First-principles data

formula  system  method  remark  result
reaction Rh(C2H4)2(Cp)* + H* → Rh(C2H4)2* + CpH* on Rh(111) precovered with 12.7 H per nm²  1.57 nm² of surface per periodic cell  optB88-vdW//rev-vdW-DF2  the same calculation in rev-vdW-DF2 missed its lab check on clean surfaces' barriers; the barrier may be too high, as the path starts above the reactants' lowest state; only an estimate, as no saddle converged  activation energy E$_{a}$ (reference: reactants adsorbed separately) 2.04 eV
gas-phase dissociation InCl2(hmds)⁺ → InCl2 + hmds⁺ (rearranged)  hmds: bis(trimethylsilyl)amido  ωB97M-V//ωB97X-D3(BJ)  not checked against measurements  reaction energy for dissociation at 0 K 0.61 eV
a-InGaZnO (In:Ga:Zn = 1:2:1)  Ga atom (bonded to 4 O at 1.81 to 1.87 Å), defect-free, melt-quenched sample 5  r2SCAN  such values missed their lab check; a learned potential made the glass  ⁷¹Ga quadrupolar coupling constant C_Q 17.5 MHz; η$_{Q}$ 0.74
substitutional C on an O site with added H near the amorphous Al$_{2}$O$_{3}$/amorphous InGaZnO$_{4}$ interface  0.1 Å into the a-InGaZnO$_{4}$ from interface 2  HSE06  one site in one model; its depth differs with its charge  net spin moment, q = 0 1 μ_B; largest atomic Hirshfeld spin population, on C, charge state 0 0.57 μ_B